First-principles data

[HSE06 on r2SCAN geometries] amorphous InGaZnO4 of low density (5.53 g/cm³), O atom (bonded to 2 Ga and 1 Zn; 2.42 Å from the defect) at an O vacancy (charge +2; the missing O was bonded to 2 Ga and 2 Zn; nearest metals Zn at 2.1 Å, Ga at 2.3 Å, Ga at 2.4 Å, Zn at 2.4 Å and Ga at 2.9 Å) (remark: such values missed their lab check; a learned potential made the glass): ¹⁷O quadrupole coupling C_Q (eQV_zz/h) = 5.20 MHz